Computed values

Ba$_{2}$NbTiO$_{6}$ (P4/mmm, tetragonal) by PBEsol → volume per atom 13.2 Å³/atom
MgSc$_{2}$O$_{4}$ (I4/mmm, tetragonal) by PBEsol → m$_{e}$* 0.80 m₀